Simulation summary

Q: What does rev-vdW-DF2 give for an ordered monolayer of the thiol C6H6S (R-SH → RS* + H*, R = phenyl, H* on a surface anion) on bare rutile SnO2(110) (2.33 molecules per nm², 1 per cell) (remark: this kind of calculation missed its lab check; sensitive to the slab's thickness; such changes were mostly too negative)?
A: The ΔΦ (vacuum level shift, no band bending) is -1.19 eV.

Q: What does HSE give for a Mg-for-Zr substitution paired with a Cl-for-O substitution in monoclinic zirconium oxide (charge 0, spin 1/2, on the O site with 3 Zr at a mean 2.09 Å, about C1 symmetry, nucleus: Zr with 7 O at 2.05 to 2.33 Å, 2.15 Å from the atom with the most spin) (remark: this charge is never the stable one; the isotropic part lacks core polarization)?
A: The axial hyperfine parameter b of ⁹¹Zr (defined by A∥ = a + 2b) is 0.54 MHz.

Task: estimate the r2SCAN+rVV10 result for the band of the bend of CH bonded to two C and Ru (mixed with the C-C stretch of CH bonded to two C and Ru; the 3rd highest in wavenumber of 5 such; 6 modes per cell) at the reacting site after the step RuCp2 → C10H9Ru* + H* (RuCp2 dissociates at a C-H bond of a ring) on ruthenium(0001) carrying a quarter monolayer of oxygen in hcp hollows, (2×2) (cell area 1.0 nm²) (remark: such values missed their lab check in r2SCAN+rVV10; the product may have lower forms).
Answer: intensity-weighted band centre (harmonic) 1017 cm^-1

Q: What does PBEsol (partly with r2SCAN force constants) + T-matrix and Boltzmann transport give for an interstitial Ar atom in cubic carbon (space group Fd-3m, #227) (neutral charge state, defect density 1×10²⁰ cm⁻³) (remark: the same calculation in r2SCAN missed its lab check; from a small supercell, whose images affect the defect strongly)?
A: The mean phonon-defect scattering rate at 4 THz (force-constant perturbation only) is 0.12 ns⁻¹, the mean phonon-defect scattering rate at 6 THz (force-constant perturbation only) is 0.71 ns⁻¹, the mean phonon-defect scattering rate at 8 THz (force-constant perturbation only) is 10 ns⁻¹, the mean phonon-defect scattering rate at 12 THz (force-constant perturbation only) is 25 ns⁻¹, the mean phonon-defect scattering rate at 16 THz (force-constant perturbation only) is 98 ns⁻¹ and the mean phonon-defect scattering rate at 24 THz (force-constant perturbation only) is 150 ns⁻¹.